Simulation summary

compound & symmetry & case & method & remark & defect–dislocation binding energy for q = +1, positive for attraction [eV] \\
\hline
C1 Si1 & No. 216 & Nb_Si at the Si core of the 90° Shockley partial dislocation, Burgers vector 1/6⟨112⟩, line along ⟨110⟩, glide plane (111), core structure: glide set, with the double-period reconstruction, one defect per 12.3 Å of line & r²SCAN & this method missed its lab check in Si & 0.96 \\